Calculated properties

When the gas-phase dissociative ionization e⁻ + SiMe3(vinyl) → SiMe2(vinyl)⁺ + CH3 + 2 e⁻ is calculated with ωB97M-V//ωB97X-D3(BJ) (remark: not checked against measurements), the thermochemical reaction threshold ΔE(0 K) is 9.94 eV.